Simulation summary

Task: estimate the RPBE result for the YbNiGe (210) surface (Pnma).
Answer: dissociation barrier of adsorbed NH3 (RPBE) 1.18 eV, RPBE activation energy for NH3 dissociation from the gas phase 0.49 eV, RPBE dissociative adsorption energy of NH3 (adjacent fragments) -0.51 eV, E_TS for NH3 dissociation in RPBE 0.49 eV and DFT-RPBE adsorption energy E_ad of molecularly adsorbed NH3 -0.69 eV